DFT results

ordered Mg0.5Zn0.5HfO3 (R3) was studied in PW91, where its mean electron mass equals 0.47 m_e.
Within DFT-LDA, Mn substituting for Ni in TiCoNiSi6 (Cm) (1 in 4) is found to have a lattice constant a of 5.095 Å, a lattice constant b of 5.097 Å, a lattice constant c of 9.786 Å, a mean distance from the doped site to its 8 nearest neighbours of 2.299 Å and a change in volume per atom of 0.323 %.